compound & symmetry & functional & result \\
\hline
Cs$_2$OsO$_3$ (cesium osmium oxide) & P6$_3$/mmc & r2SCAN+rVV10 & mean atoms-in-molecules (AIM) charge on Cs 0.87 e; mean atoms-in-molecules (AIM) charge on Os 1.44 e; mean atoms-in-molecules (AIM) charge on O -1.06 e \\
Dy2V2O7 & Fd-3m & r2SCAN+U & mean atoms-in-molecules (AIM) charge on Dy 2.22 e; mean atoms-in-molecules (AIM) charge on V 2.26 e; mean atoms-in-molecules (AIM) charge on O -1.28 e \\
RbBeCrTe$_3$ (rubidium beryllium chromium telluride) & Cmcm & r2SCAN+rVV10 & mean atoms-in-molecules (AIM) charge on Rb 0.79 e; mean atoms-in-molecules (AIM) charge on Be 1.54 e; mean atoms-in-molecules (AIM) charge on Cr 1.05 e; mean atoms-in-molecules (AIM) charge on Te -1.13 e \\
HfAlSi (hafnium aluminum silicide) & Cmcm & r²SCAN & mean atoms-in-molecules (AIM) charge on Hf 1.18 e; mean atoms-in-molecules (AIM) charge on Al -0.11 e; mean atoms-in-molecules (AIM) charge on Si -1.07 e \\
intermetallic MoPd$_{12}$In$_3$ & P4/mmm & r²SCAN & mean atoms-in-molecules (AIM) charge on Mo 1.08 e; mean atoms-in-molecules (AIM) charge on Pd -0.30 e; mean atoms-in-molecules (AIM) charge on In 0.83 e \\
Ca2FeNi3Ge4 & P-4m2 & r²SCAN & mean atoms-in-molecules (AIM) charge on Ca 1.39 e; mean atoms-in-molecules (AIM) charge on Fe 0.20 e; mean atoms-in-molecules (AIM) charge on Ni -0.46 e; mean atoms-in-molecules (AIM) charge on Ge -0.40 e \\
MgTa$_2$N$_3$ (magnesium tantalum nitride) & P6$_3$/mcm & r²SCAN & mean atoms-in-molecules (AIM) charge on Mg 1.73 e; mean atoms-in-molecules (AIM) charge on Ta 1.96 e; mean atoms-in-molecules (AIM) charge on N -1.89 e \\
SeOCl2 & P21/c & r2SCAN+rVV10 & mean atoms-in-molecules (AIM) charge on Se 1.68 e; mean atoms-in-molecules (AIM) charge on Cl -0.34 e; mean atoms-in-molecules (AIM) charge on O -1.00 e \\